First-principles data

Si, W_Si center, neutral defect with 2 unpaired electrons by r2SCAN → distance of the tungsten atom from its nominal lattice position 0.00 Å
3C-SiC, Hf_C center by r2SCAN with HSE06 band edges (remark: spin-orbit coupling matters here, and is left out; less sure for a partly filled d or f shell; a charge may not be stable; an unsure finite-size correction) → transition level (+4/+3) above E_v 0.06 eV, transition level (+4/+3) below E_c 2.17 eV
MgO, Nb_Mg center, neutral defect with 3 unpaired electrons by r2SCAN → nearest-neighbor Nb–O distance (6 O atoms) 2.21 Å, spring constant along the Nb–O axis for each of the 6 nearest O atoms 7.5 eV/Å²
a shorted capacitor of tetragonal (P4mm) PbZr0.5Ti0.5O3 (001) between SrO-ended SrMoO3(001) electrodes, 17 cation planes thick, ending in (Zr,Ti)O2, ordered alloy, cubic perovskite SrMoO3 strained to fit the film, abrupt single-domain model by RPBE on r2SCAN+rVV10 geometries (remark: not checked against measurements; carriers spilled into the film in r2SCAN+rVV10, so barriers and fields reflect a pinned band edge, not the interface) → out-of-plane E-field in the film (negative if depolarizing) -4.9 MV/cm
gaseous Ta(NH2)5, name: pentaamidotantalum by binary-encounter-Bethe (BEB) theory on Hartree-Fock orbitals with an ωB97M-V threshold (remark: not checked against measurements; Hartree-Fock's electronic state may differ from DFT's) → total electron-impact ionization cross section at 70 eV 17.6 Å², total electron-impact ionization cross section at 100 eV 17.3 Å², total electron-impact ionization cross section at 200 eV 14.0 Å², total electron-impact ionization cross section at 500 eV 8.32 Å², total electron-impact ionization cross section at 1000 eV 5.08 Å²
the reaction HCO* → CO* + H* on Si-terminated C49-TiSi2(021) (axes a < c < b) by rev-vdW-DF2 (remark: this method missed its lab check) → forward barrier E_a,fwd, referenced to the adsorbed reactant 0.88 eV
hydroxylated monoclinic HfO2(-111), with 2.3 terminal OH and 2.3 bridging OH per nm², Br atom (in Br2Hf; bonded to Hf) of the adsorbed product of the step O-H* + O-HfBr3* → (O)2HfBr2* + HBr (earlier: HfBr4 binds at O-H and loses Br as HBr), coverage 0.76 per nm² by HSE06 ΔSCF on r2SCAN+rVV10 geometries (remark: not checked against measurements; the product may have lower forms) → Br 3d5/2 core-level shift (CLS) from the line of Br bound to Hf in gas-phase HfBr4 -2.28 eV
clean α-Al2O3(0001) surface, etch step (*F)2(*O)3AlF → the surface without it + AlF3(g) (AlF3 leaving; once the site has reacted with 3 HF), 1.37 nm² slab cell by RPBE//r2SCAN+rVV10 (remark: not checked against measurements; other bonds change too) → ΔE_r for forming the separated products 4.67 eV, product desorption energy 3.56 eV
MoCl5 adsorbed on amorphous SiO2 with 4.1 Si-CH3 per nm², coverage 0.69 per nm², intact by r2SCAN+rVV10 (remark: not checked against measurements; one small patch, and a learned potential made the glass) → adsorption energy E_ads (negative = exothermic) -0.54 eV
InGaZnO4 in the amorphous state, 11 O atoms (those within 4 Å of the defect) at an O vacancy (charge 0; the missing O was bonded to 1 In, 1 Ga and 1 Zn; nearest metals In at 1.6 Å, Ga at 1.6 Å, Zn at 2.7 Å, Zn at 3.1 Å and Ga at 3.4 Å) by r2SCAN (remark: not checked against measurements; a learned potential made the glass) → mean initial-state chemical shift in O 1s binding energy with respect to the same sites in the defect-free host -0.01 eV
gas-phase ligand exchange Ir(MeCp)(cod) + AlH3 → IrH(cod) + AlH2(MeCp), cod: 1,5-cyclooctadiene by PBE0-D3(BJ)//ωB97X-D3(BJ) (remark: not checked against measurements; one step's saddle wasn't found in DFT) → H(TS) − ΣH(isolated starting reactants) at 298 K for step 1 of 2 on the singlet path 16.6 kJ mol⁻¹
gas-phase reaction between ScCl3 and CH3 yielding ScCl2 and CH3Cl by abstraction by CCSD(T)//ωB97X-D3(BJ) (remark: the same calculation in ωB97M-V missed its lab check on transition metals' reaction enthalpies) → ΔH_rxn at 298 K 170.2 kJ mol⁻¹
self-adatom on the (10-11) surface of hexagonal close-packed ruthenium, most stable bulk-truncated termination by RPBE (remark: the same calculation in r2SCAN missed its lab check) → migration energy along [010] 0.98 eV, E_a (E_f + E_m) for diffusion along [010] 1.69 eV, migration energy E_m for motion across [010] 0.98 eV, Q (E_form + E_mig, diffusion ⊥ [010]) 1.69 eV
the reaction Mo(NH2)F3* → Mo(NH)F3* + H* on Mo/N-terminated β-Mo2N(001) by rev-vdW-DF2 (remark: the program warned about an electronic state) → length of the breaking N-H bond in the transition state 1.40 Å, rigid-slab imaginary frequency at the first-order saddle point, given as a positive number 1312 cm^-1, net adsorbate charge at the transition state from Bader analysis -1.36 e, ZPE(TS) − ZPE(reactant state) -0.20 eV
amorphous Si3N4 with 4.3 NH2 and 4.3 NH per nm², dichlorobis(cyclopentadienyl)hafnium adsorbed on a full inhibitor layer of acetylacetone (enol) (bound by Hacac + NH2* → C5H7O2* + NH3; 3.4 per nm²), 1.16 nm² cell by transition-state theory on HSE06-D3(BJ)//r2SCAN+rVV10 (remark: not checked against measurements; one patch of a glass that a learned potential made; the slab has a lower form; with estimated vibrations) → Arrhenius E_des for intact molecular desorption at 250 °C 0.70 eV, log10 of the molecular desorption rate constant in s⁻¹ at 150 °C 9.3, log10 of the molecular desorption rate constant in s⁻¹ at 250 °C 10.9, log10 of the molecular desorption rate constant in s⁻¹ at 350 °C 12.0
hydrogen-terminated Si(001)-2×1 surface, reaction GeH3SiH3(g) + H* → GeH3* + SiH4(g) (exchange with a surface group; the molecule's Ge atom gives one of its own H atoms to the leaving group, and takes the surface's) at a surface Ge atom next to Ge, A_cell = 2.36 nm² by rev-vdW-DF2//r2SCAN+rVV10 (remark: not checked against measurements) → energy change on reactant adsorption (adsorbed minus separated) -0.35 eV, overall reaction energy ΔE (isolated reactants → isolated products) -0.44 eV, reaction energy ΔE_r before product desorption, referenced to the separated reactants -0.61 eV, desorption energy of the gas-phase product 0.17 eV